Calculated properties

monoclinic Cu2Ba4O7 (P2_1/c), temperature: 300, mass of: Ba, mass: 87.6 by Boltzmann equation in r2SCAN+U, with Ba's mass set to 87.6 → κ_C/(κ_P + κ_C) at room temperature (phonon BTE, r2SCAN+U, mass substitution on one element) 8.22 %, τ_4ph⁻¹/τ_tot⁻¹ of heat-carrying modes (300 K, BTE, r²SCAN+U, modified mass for one element) 5.1 %, Λ_50 at room temperature (phonon BTE, r2SCAN+U, mass of one element changed) 35.2 nm, a-axis phonon thermal conductivity κ_ph at room temperature (Boltzmann transport, r2SCAN with Hubbard U, one element's mass artificially changed) 4.16 W/(m·K), lattice thermal conductivity along the b axis at room temperature (BTE, r2SCAN+U) with the atomic mass of one element modified 3.97 W/(m·K), c-axis lattice thermal conductivity at room temperature from the Boltzmann transport equation in r2SCAN+U with the atomic mass of one element modified 4.05 W/(m·K)
Pt2B (P63/mmc) by r²SCAN → density 17.36 g/cm³, E_hull (compound itself excluded from the hull) 91 meV atom⁻¹, cohesive energy 6.04 eV/atom, density of states at the Fermi level 0.60 per eV per atom
tetragonal Tl2Pt (I4/mcm) by r²SCAN → E_f -0.1 eV/atom
monoclinic magnesium metagermanate (P2_1/c) by r²SCAN → bulk modulus K 119 GPa; vs measured: MgGeO3 (ilmenite, R-3): bulk modulus = 187 GPa (powder, isothermal, K' assumed 4, cubic anvil press XRD)
monoclinic Hg2AcO(10-2) surface (P2_1/m) by r²SCAN → surface energy σ 0.6 J m⁻²
ferroelectric lithium metatantalate(02-21) surface by r²SCAN → surface energy σ 1.4 J m⁻²
tetragonal Ta2LaNaO7 (I-4m2) by HSE → net magnetic moment μ 0.0 μB/atom
orthorhombic GaMg2PN4 (Pmn2_1) by r²SCAN → bulk modulus K 171 GPa